Calculated properties

[r2SCAN+rVV10//rev-vdW-DF2] CHCHN(ads) → C2H2(ads) + N(ads) on Al-terminated NiAl(100) (remark: the same calculation in rev-vdW-DF2 missed its lab check; a much lower path may exist): reaction barrier measured from the adsorbed reactant = 1.92 eV
[PBEsol on rescaled r2SCAN geometries] PtAl2 (Fm-3m), free-standing 0.82 nm diameter [100] nanowire, 18 atoms per repeat, as Al12Pt6: density of states at the Fermi level = 0.354 states/(eV atom)
[PBE0-D3(BJ)//ωB97X-D3(BJ)] gas-phase oxidative addition Rh(EtCp) + GeH4 → RhH(EtCp)(GeH3) (remark: the same calculation in ωB97M-V missed its lab check on transition metals' reaction enthalpies; a species has a lower isomer): ΔrH(298 K) = -177.5 kJ/mol
[HSE06 ΔSCF] SiO2/GaN (polar faces), N atom (bonded to 1 Ge at 1.79 Å and 3 Ga at 1.97 to 2.01 Å; bonded to the added Ge; 1.6 Å into the GaN from the interface at the Ga face (0001) of GaN) at a Ga dangling bond (backed by three N) with Ge in place of the Ga (charge +2; 1.2 Å into the GaN from the interface at the Ga face (0001) of GaN) in a stack (remark: atoms' shifts narrowly missed their lab check; one small model of the interface): defect-induced shift in the N 1s binding energy of the same atom = 2.16 eV
[LAK on r2SCAN geometries] GaSb (F-43m) with Cd on 6.25% of the Ga sites (1.1×10²¹ cm⁻³), periodic array of neutral dopants, at the undoped r2SCAN+rVV10 lattice, no spin-orbit coupling (remark: not checked against measurements): change in VBM energy due to doping, with the host atom cores as reference = 0.165 eV, fraction of spectral weight preserved at the valence band edge = 95 %, atom-projected weight of Cd at the valence band edge EV = 3.0 %, CBM shift upon doping, with host-core alignment = 0.117 eV, unfolded weight at the conduction band edge Ec = 89 %, Cd contribution to the conduction band minimum = 0.7 %
[r2SCAN+rVV10//rev-vdW-DF2] step Al(CH3)2Cl* + CuI* → Al(CH3)2ClI* + Cu* on θ-CuAl2(101) terminated by Al/Cu (remark: this method puts whole depositions too far uphill): ΔE_rxn (species adsorbed separately) = 0.53 eV
[r2SCAN on HSE06 geometries] 4H-SiC (P63mc), Cl on C's site next to Mg on Si's site, 4H polytype, charge 0, spin 1/2, on the hexagonal site of C and the quasi-cubic site of Si, about C1 symmetry, nucleus: Cl with 3 Si at 2.21 to 2.47 Å and 1 Mg at 2.32 Å, part of the defect, 2.47 Å from the atom with the most spin: spin-up minus spin-down electron count in the atom's Voronoi cell = 0.020 electrons
[ωB97M-V//r2SCAN+rVV10] amorphous SiO2 with an OH coverage of 4.1 nm⁻², etch step (*O)SiF3 + HCl(g) + H2O(g) → *OH + H2O(g) + SiClF3(g) (HCl breaking the last Si-O back bond, with H2O as the proton's relay; once the site has reacted with 2 HF), at a site where one Si atom starts bonded to F at 1.56, F at 1.57, F at 1.57, O at 1.60 Å, 1.45 nm² cell (remark: not checked against measurements; a proton is already shared or passed in the adsorbed state; one patch of a glass that a learned potential made; one site of one small amorphous model; the surface is metastable, as it has a lower form): combined adsorption energy of the two reactant molecules before reaction (negative = exothermic) = -0.89 eV
[DFT (r2SCAN)] zinc-blende CdTe (F-43m), vacancy of Cd next to a vacancy of Cd, in its lowest form at each charge (remark: not checked against measurements): defect relaxation volume in charge state -2 at EF = E_VBM = -39.6 Å3, relaxation volume of the defect with charge -2, electron chemical potential at the CBM = -65.1 Å3, min. slope of formation energy vs. (001) biaxial tensile strain across orientational variants of the defect, q = -2, EF = VBM = 40 meV/%, (dE_f/dε_∥)_max over orientations, (001) biaxial strain, tension positive, q = -2, EF = E_VBM = 115 meV/%, dE_f/dε for uniaxial stress ∥ [110] (ε > 0 in tension, q = -2, EF = E_VBM, min. over orientations) = 18 meV/%, max ∂E_form/∂ε for [110] uniaxial stress, tension positive, maximum taken over orientations, charge state q = -2, εF = VBM = 80 meV/%
[harmonic transition-state theory on RPBE//rev-vdW-DF2] the reaction Pt(PF3)* → Pt* + PF3* on Si-terminated PtSi(011) (axes b < a < c) precovered with 10.1 Si per nm², 1.58 nm² cell (remark: the surface itself rearranges; the saddle has no imaginary mode on a rigid slab): log10 of the reverse reaction rate per site in s⁻¹ at unit coverages and 300 °C = 8.0
[hybrid DFT (HSE06)] H_O in a-InWO (In:W = 14:1), mean over sites, Fermi level at the conduction band minimum, against ½O2 and ½H2 (remark: a learned potential made the glass; not checked against measurements; single trapped electrons weren't searched, and may be lower in hybrids; some of its traps are shallow in r2SCAN, and may ionise in a larger cell; at some sites another trap is over 1 eV lower): defect formation energy E^f[X^q] for q = -1 = 4.98 eV
[DFT (PBEsol)] Rh2Si (#62), Co2Si-type structure, axes b < a < c, in shear on (010) along [001], other stresses relaxed (remark: not checked against measurements; the functionals may not fail in the same way): shear strain (engineering) at peak stress = 15.3 %
[B2GP-PLYP-D3(BJ)//ωB97X-D3(BJ)] gas-phase dissociative electron attachment e⁻ + AsH(NEtMe)2 → As(NEtMe)2 + H⁻ (remark: not checked against measurements): reaction threshold energy from thermochemistry at 0 K = 2.28 eV
[r2SCAN-D4/SMD//B3LYP-D4] splitting of GeH(SiH3)2-SiH3 (model cluster for SiGe) at its Ge–Si bond by the HF2⁻ anion together with the NH4⁺ cation in aqueous medium, 3 further explicit waters, etchant at 1 mol/L, its parts already together, direct path with no adduct (remark: this method missed its lab check; ωB97M-V's barriers for Ge and SiGe are far above those from measured etch rates): ΔG‡(25 °C, largest rise from reactants or any earlier minimum) = 173.2 kJ/mol, decadic logarithm of the Eyring–Polanyi rate per bond in s⁻¹ at 25 °C with the pre-formed etchant complex at 1 mol dm⁻³ = -17.6
[rev-vdW-DF2] reaction CO2* → CO* + O* on Ni-terminated δ-Ni2Si(100) (axes b < a < c) precovered with 5.7 CO per nm², 1.05 nm² cell (remark: not checked against measurements): ΔE_rxn (species adsorbed separately) = -0.67 eV
[HSE06 on r2SCAN geometries] amorphous In-Zn oxide (In:Zn = 2:1), O atom (bonded to 3 In; 1.83 Å from the defect) at an O vacancy holding two H (charge +2; as one H on metal and a hydroxyl; the missing O was bonded to 4 In; nearest metals In at 1.9 Å, In at 2.0 Å, In at 2.4 Å, In at 2.6 Å and In at 3.3 Å) (remark: such values missed their lab check; a learned potential made the glass; includes a lasting rearrangement of the glass): ¹⁷O quadrupolar coupling constant C_Q = 4.04 MHz
[PBEsol on r2SCAN+rVV10 geometries] (0001)-oriented wurtzite ZnO between shorted (110)-oriented tungsten electrodes, 8 cation planes thick, bcc W strained to fit the film, single domain (remark: not checked against measurements; an interface reacted; sensitive to the k-mesh; a band edge is near the Fermi level in r2SCAN+rVV10, so carriers may spill into the film): through-thickness electric field in the film (positive along P, negative against it) = 0.9 MV/cm
[DFT (r2SCAN)] amorphous Ga-Zn oxide (Ga:Zn = 2:1), Ga atom (bonded to 4 O; 3.71 Å from the defect) at interstitial H (charge -1; as H on metal; nearest metals Ga at 1.6 Å, Zn at 2.1 Å, Zn at 2.8 Å, Ga at 2.9 Å and Zn at 3.5 Å) (remark: such values missed their lab check; a learned potential made the glass; usually not the lowest form at this charge; includes a lasting rearrangement of the glass): ⁷¹Ga quadrupolar coupling constant C_Q = 19.5 MHz, electric-field-gradient (EFG) asymmetry η = 0.67
[r2SCAN on HSE06 geometries] h-BN, Si–Si complex (Si(B)–Si(B)), at the measured lattice, charge +1, spin 1/2, about C1 symmetry, nucleus: N with 3 B at 1.45 Å, 3.07 Å from the atom with the most spin (remark: in a test radical the isotropic part was over 25% off the all-electron value): ¹⁴N isotropic hyperfine coupling constant = 15.0 MHz, dipolar hyperfine coupling T of ¹⁴N (A∥ = A_iso + 2T) = 3.27 MHz
[DFT (r2SCAN)] amorphous In-Ga-O with In:Ga = 1:5, O atom (bonded to 3 Ga; 2.70 Å from the defect) at an O vacancy holding one H (charge +1; as H on metal; the missing O was bonded to 3 Ga; nearest metals Ga at 1.8 Å, Ga at 1.9 Å, Ga at 2.2 Å, Ga at 3.6 Å and Ga at 3.8 Å) (remark: not checked against measurements; a learned potential made the glass; without the cell's charged background, about 0.2 eV higher per unit of positive charge; with the core hole its sign may differ): initial-state O 1s core-level binding energy shift relative to the O average in the defect-free film = 0.49 eV, initial-state contribution to the O 1s binding energy shift, referenced to the same atom with no defect present = 0.52 eV
[rev-vdW-DF2//r2SCAN+rVV10] PbF2 (β polymorph), (111) surface, ligand transfer F* + HCl → Cl* + HF, which hands Cl to a top Pb atom (originally bonded to 7 F), 1.35 nm² cell (remark: r2SCAN+rVV10 missed its lab check on barriers; a higher saddle may lie on the way; may include a rearrangement of the surface; no saddle was found; other bonds change too): activation energy referenced to the starting configuration of the path = 0.65 eV
[HSE06 ΔSCF on r2SCAN+rVV10 geometries] bare diamond(100), with symmetric dimers (2×1), Cl atom (in BCl2; bonded to B; one of 2 alike) of reacted BCl3 (split into BCl2 (on C) and Cl (on C)), coverage 0.99 per nm² (remark: not checked against measurements; other products may be lower): Cl 2p3/2 binding energy shift relative to Cl bonded to B in gas-phase BCl3 = -1.35 eV
[HSE06 (relaxed in HSE06)] interstitial H in amorphous Sn-Zn oxide (Sn:Zn = 1:2), Fermi level at the conduction band minimum, against ½H2 (remark: a learned potential made the glass; the activation energy is too high, to judge by measurements on In-Ga-Zn oxides): standard deviation across samples of the minimum formation energy plus long-range diffusion barrier, charge +1 = 0.14 eV
[DFT (r2SCAN)] excess carbon atom in a-W64B20N16, in one cell, at the most stable site, with nearby atoms W 2.12, W 2.12, W 2.13, W 2.13, W 2.21, W 2.21 Å away (remark: a learned potential made the glass): net Bader charge of the carbon atom = -1.62 e, estimated carbon partial volume v_C = 4.3 Å3, largest single-atom displacement in the host matrix (species: B) = 0.38 Å
[DFT (PBEsol)] Ru (#194), ordered alloy with Mo on 1 of 16 Ru sites, neutral Ru15Mo cell of symmetry P-6m2, in tension along [0001], other stresses relaxed (remark: not checked against measurements; earlier instabilities weren't tested; the pure host has one before its peak): ideal tensile strength (ITS, first local maximum in true stress) = 45.9 GPa, engineering tensile strain at peak stress = 11.2 %, solute-induced relative change in the host's ideal strength in tension = -3.6 %
[DFT (PBEsol)] Ir(111) with no preadsorbed species, band of the antisymmetric C-H stretch of CH3 bonded to C (one mode per cell) at the reacting site after the step Pt(MeCp)Me3 → Pt(MeCp)Me2* + Me*, 1.0 nm² cell (remark: other bonds also changed, which the equation doesn't show; the product may have lower forms): mean bond length ⟨r⟩ of the stretching bonds = 1.102 Å
[r2SCAN+rVV10] polar orthorhombic (Pca21) Hf0.5Zr0.5O2 with Gd on 6.25% of the cation sites, Ge on 3.12% of the cation sites and compensating vacancies on 1.56% of the O sites, stress-free, one quasi-random Zr15Hf14Gd2GeO63 cell: mean static dielectric constant at fixed strain = 24.6, clamped static relative permittivity along a (long axis) = 20.7, constant-strain static dielectric constant, b-axis component = 25.8, κ along the polar axis c (static, fixed strain) = 27.2
[CCSD(T)//ωB97X-D3(BJ)] vapor-phase ligand metathesis of MoF6 with GeH4 giving MoHF5 and GeH3F (remark: not checked against measurements; its basis overbinds saddles with such heavy atoms, so the barrier is probably too low): enthalpic barrier at 298 K from infinitely separated reactants along the singlet reaction path = 111.8 kJ/mol
[r2SCAN+rVV10] Ni(111) at a terrace loading of 1.2 I/nm², etch step *NiI + *I → NiI2(g) (the Ni is an adatom, and takes I from the terrace), 0.83 nm² cell (remark: not checked against measurements; the open-shell product is less sure): overall activation barrier including product desorption (maximum energy increase from any state to a subsequent one) = 4.16 eV
[ωB97X-D3(BJ)] vapor-phase ligand metathesis of MoO2I2 with BCl3 giving MoO2ClI and BCl2I: Mo–Cl internuclear separation for the new bond in the first-listed product = 2.24 Å, Mayer's bond order for the new molybdenum-chlorine bond in the first-listed product = 1.00, Hirshfeld charge of Mo in the first product = 0.82 e, B-I bond length in the second product (bond formed by the reaction) = 2.11 Å, MBO of the newly formed B–I bond in product 2 = 1.32, q_Hirshfeld(B) in product 2 = 0.11 e
[DFT (r2SCAN)] Ga on Al's site near the interface of Al2O3 on GaN(0001), 1.7 Å into the amorphous Al2O3 from interface 1, the Ga face, (0001), of GaN against Al2O3, at a site bonded to 5 O, Fermi level at the VBM of GaN, against α-Ga and fcc Al (remark: one site in one model; includes a wider rearrangement of the stack; not checked against measurements): E^f (q = 0) = 2.57 eV
[HSE06-D3(BJ)//r2SCAN+rVV10] amorphous Si3N4 with 4.3 NH2 and 4.3 NH per nm², etch step (*N)Si(OH)3 + H2O(g) + H2O(g) → *NH + H2O(g) + Si(OH)4(g) (H2O breaking the last Si-N back bond, with a second H2O as the proton's relay; once the site has reacted with 2 H2O), at the Si that starts bonded to O at 1.62, O at 1.64, O at 1.64 and N at 1.75 Å, whose 1.75 Å bond breaks, 1.16 nm² cell (remark: r2SCAN+rVV10 missed its lab check on barriers; a higher saddle may lie on the way; a lower path may exist; its edge-sharing tetrahedra may be unusually reactive; one patch of a glass that a learned potential made; one site of one small amorphous model; the surface is metastable, as it has a lower form): activation barrier relative to the adsorbed reactants = 2.39 eV, ΔETS vs. isolated reactants = 1.14 eV, Ea,rev (from adsorbed products) = 2.74 eV